Calculated properties

formula, theory, C-O distance in the transition state (breaking bond) [Å], magnitude of the transition state's imaginary frequency (rigid slab) [cm-1], net Bader charge on the adsorbate in the transition state [e], zero-point correction to the forward barrier [eV]
dissociation of adsorbed CO₂ into adsorbed CO and O on Ru(10-11), rev-vdW-DF2, 1.68, 421, -0.94, -0.04
dissociation of adsorbed CH₃C(O)CHO into adsorbed CH₃C(CH)O and O on Cu(111), rev-vdW-DF2, 2.05, 367, -1.20, -0.06